Calculated properties

compound & space group & theory & remark & result & lab value \\
\hline
Co3(C2O4)(SeO3)2 & C2/m & r2SCAN+U & - & max. atomic moment 2.62 μB; saturation magnetization 0.00 T; energetic preference for ferromagnetism over the lowest-lying alternative ordering -11 meV per magnetic atom & - \\
CuLa$_2$O$_4$ & Cmce & r2SCAN+U & - & max. atomic moment 0.60 μB; saturation magnetization 0.00 T; energetic preference for ferromagnetism over the lowest-lying alternative ordering -181 meV per magnetic atom & ordered moment = 0.48 μB (for Cu, antiferromagnetic Néel state) \\
Fe$_7$Ti$_6$ & I4/mmm & DFT (r2SCAN) & the magnetic order is undecided & max. atomic moment 2.48 μB; saturation magnetization 0.26 T; abs(P(E$_F$)) 12 %; energetic preference for ferromagnetism over the lowest-lying alternative ordering 0.5 meV per magnetic atom & - \\
VTa$_2$O$_6$ & P4$_2$/mnm & DFT (r2SCAN) & - & max. atomic moment 2.06 μB; saturation magnetization 0.00 T; energetic preference for ferromagnetism over the lowest-lying alternative ordering -16 meV per magnetic atom & - \\
SnCo$_3$Hf$_3$Sb$_2$ & Imm2 & DFT (r2SCAN) & the magnetic order is undecided & max. atomic moment 0.39 μB; saturation magnetization 0.00 T; abs(P(E$_F$)) 0.00 %; energetic preference for ferromagnetism over the lowest-lying alternative ordering -2 meV per magnetic atom & - \\
Mn$_4$NiN$_5$ & I4/mmm & DFT (r2SCAN) & - & max. atomic moment 3.24 μB; saturation magnetization 0.00 T; abs(P(E$_F$)) 0.00 %; energetic preference for ferromagnetism over the lowest-lying alternative ordering -102.1 meV per magnetic atom & - \\
GaCrB$_2$O$_6$ & R$\bar{3}$ & r2SCAN+U & - & max. atomic moment 2.48 μB; saturation magnetization 0.41 T; energetic preference for ferromagnetism over the lowest-lying alternative ordering 1 meV per magnetic atom & - \\
Ti$_3$KTe$_6$ & P$\bar{3}$1m & r2SCAN+rVV10 & the magnetic order is undecided & max. atomic moment 0.43 μB; saturation magnetization 0.04 T; abs(P(E$_F$)) 80 %; energetic preference for ferromagnetism over the lowest-lying alternative ordering 0.0 meV per magnetic atom & - \\
Fe$_4$ZrMg & F$\bar{4}$3m & DFT (r2SCAN) & - & max. atomic moment 2.51 μB; saturation magnetization 1.07 T; abs(P(E$_F$)) 70 %; energetic preference for ferromagnetism over the lowest-lying alternative ordering 65 meV per magnetic atom & - \\
GaBa$_3$O$_5$ & I4/mcm & DFT (r2SCAN) & - & max. atomic moment 0.50 μB; saturation magnetization 0.08 T; abs(P(E$_F$)) 100 %; energetic preference for ferromagnetism over the lowest-lying alternative ordering 24 meV per magnetic atom & - \\
Ir$_3$ThB$_2$ & P6/mmm & DFT (r2SCAN) & the magnetic order is undecided & max. atomic moment 0.10 μB; saturation magnetization 0.00 T; abs(P(E$_F$)) 0.00 %; energetic preference for ferromagnetism over the lowest-lying alternative ordering -3 meV per magnetic atom & - \\
Na2Ni5O10 & C2/m & r2SCAN+U & the magnetic order is undecided & max. atomic moment 0.95 μB; saturation magnetization 0.12 T; energetic preference for ferromagnetism over the lowest-lying alternative ordering 0.0 meV per magnetic atom & - \\
NaNpSbO6 & P312 & DFT (r2SCAN) & the magnetic order is undecided & max. atomic moment 1.05 μB; saturation magnetization 0.09 T; energetic preference for ferromagnetism over the lowest-lying alternative ordering 0.0 meV per magnetic atom & - \\
RuTi$_2$O$_6$ & P4$_2$/mnm & DFT (r2SCAN) & - & max. atomic moment 1.10 μB; saturation magnetization 0.00 T; energetic preference for ferromagnetism over the lowest-lying alternative ordering -15 meV per magnetic atom & - \\
FeTa$_4$P & P4/mcc & DFT (r2SCAN) & the magnetic order is undecided & max. atomic moment 1.39 μB; saturation magnetization 0.00 T; abs(P(E$_F$)) 0.00 %; energetic preference for ferromagnetism over the lowest-lying alternative ordering -2 meV per magnetic atom & - \\
B$_2$LuO$_6$V & No. 148 & r2SCAN+U & the magnetic order is undecided & max. atomic moment 1.59 μB; saturation magnetization 0.23 T; energetic preference for ferromagnetism over the lowest-lying alternative ordering 0.0 meV per magnetic atom & - \\
ZnNi$_3$O$_8$Se$_2$ & R$\bar{3}$m & r2SCAN+U & - & max. atomic moment 1.68 μB; saturation magnetization 0.00 T; energetic preference for ferromagnetism over the lowest-lying alternative ordering -3 meV per magnetic atom & - \\
ZrYN$_2$ & P6$_3$/mmc & r2SCAN+rVV10 & - & max. atomic moment 0.14 μB; saturation magnetization 0.00 T; abs(P(E$_F$)) 0.00 %; energetic preference for ferromagnetism over the lowest-lying alternative ordering -5 meV per magnetic atom & - \\
Ga$_3$Co$_2$Mn & P4/mmm & DFT (r2SCAN) & - & max. atomic moment 3.33 μB; saturation magnetization 0.00 T; abs(P(E$_F$)) 0.00 %; energetic preference for ferromagnetism over the lowest-lying alternative ordering -9 meV per magnetic atom & - \\
V$_2$Ti & P$\bar{3}$m1 & r2SCAN+rVV10 & - & max. atomic moment 1.36 μB; saturation magnetization 0.00 T; abs(P(E$_F$)) 0.00 %; energetic preference for ferromagnetism over the lowest-lying alternative ordering -75 meV per magnetic atom & - \\
Co$_3$P & P4/nmm & DFT (PBEsol) & the magnetic order is undecided & max. atomic moment 1.75 μB; saturation magnetization 0.46 T; abs(P(E$_F$)) 31 %; energetic preference for ferromagnetism over the lowest-lying alternative ordering 0.0 meV per magnetic atom & - \\
Sn$_3$Mn$_8$Ca$_4$Na$_4$Sb$_5$ & Pmm2 & DFT (r2SCAN) & - & max. atomic moment 4.14 μB; saturation magnetization 0.00 T; abs(P(E$_F$)) 2 %; energetic preference for ferromagnetism over the lowest-lying alternative ordering -226 meV per magnetic atom & - \\
Sr2Pb2CePrCu3O10 & Cm & r2SCAN+U & 4f moments left out & max. atomic moment 0.60 μB; saturation magnetization 0.00 T; energetic preference for ferromagnetism over the lowest-lying alternative ordering -163 meV per magnetic atom & - \\
Dy2Fe12As7 & P-6 & DFT (r2SCAN) & 4f moments left out; the magnetic order is undecided & max. atomic moment 3.11 μB; saturation magnetization 0.00 T; abs(P(E$_F$)) 0.00 %; energetic preference for ferromagnetism over the lowest-lying alternative ordering -40 meV per magnetic atom & - \\